Simulation summary

According to PBEsol, B4P3As (I-42m) (remark: doubtful: it relaxed to a cell whose proportions differ from the given one's by over 8%) has a CBM effective mass of 0.30 m_e.
According to r2SCAN, monoclinic InGaAl4Sb2As4 (No. 8) has a CBM effective mass of 0.09 m_e.